r2SCAN+U predicts that the (101) surface of BaCo2V2O8 (I41/acd) (ending in O (out of CoO2) over CoO (out of CoO2) and O) has a μ_loc (topmost Co atoms) of 2.50 μ_B.
r²SCAN predicts that the (10-1) surface of Y2Co (C2/m) (ending in Y over Y and Co) has a μ_loc (topmost Co atoms) of 0.46 μ_B.
r²SCAN gives the (010) surface of Rb2Pt3US6 (Fmmm) (ending in half a plane of Rb over Rb) a μ_loc (topmost U atoms) of 1.84 μ_B.
r2SCAN+U predicts that the (0 1 0) surface plane of monoclinic MnTiO4 (P2_1/c) (2 O termination above MnTi) has a μ_loc (topmost Mn atoms) of 2.47 μ_B.
r2SCAN+U+rVV10 predicts that the (1 1 1) surface plane of monoclinic CsWCl6 (C2/c) (Cl termination above Cl, Cl, Cl and Cs) has a μ_loc (topmost W atoms) of 0.63 μ_B.
r²SCAN gives the (0 0 1) surface plane of monoclinic Ag2RuF8 (C2/m) (AgF2 termination above 2 F) a μ_loc (topmost Ru atoms) of 1.57 μ_B.
r2SCAN+U gives the (-112) surface of SrCr2(P2O7)2 (P-1) (ending in O over half a plane of O and O) a μ_loc (topmost Cr atoms) of 2.35 μ_B.
r²SCAN gives the (1 1 1) surface plane of monoclinic Ba2Mn2As2O (C2/m) (Mn termination above Ba) a μ_loc (topmost Mn atoms) of 3.62 μ_B.
r²SCAN gives the (1 1 0) surface plane of tetragonal Y2MgFeC (P4/mmm) (a half layer of Y termination above MgFeC) a μ_loc (topmost Fe atoms) of 2.17 μ_B.
r2SCAN+U gives the (0 1 0) surface plane of monoclinic FeSn(PO4)2 (P2_1/m) (2 O termination above FeSnP2O4) a μ_loc (topmost Fe atoms) of 3.37 μ_B.
r²SCAN gives the (1 1 0) surface plane of tetragonal DyCr4Al8 (I4/mmm) (a half layer of Cr termination above 2 Al) (remark: 4f moments left out) a μ_loc (topmost Cr atoms) of 3.41 μ_B.
r²SCAN gives the (0001) surface plane of rhombohedral CeMg2Ni9 (R-3m) (a half layer of Ni termination above Mg) a μ_loc (topmost Ni atoms) of 0.66 μ_B and a μ_loc (topmost Ce atoms) of 0.36 μ_B.